orthorhombic GaHf4C2 (Cmcm); r²SCAN; surface energy of the most stable facet and termination: 1.86 J m-2; electron work function for the energetically most favorable surface orientation and termination: 4.01 eV
orthorhombic Rh5Ta2Ge (Pbam); r²SCAN; surface energy of the most stable facet and termination: 1.35 J m-2; electron work function for the energetically most favorable surface orientation and termination: 4.83 eV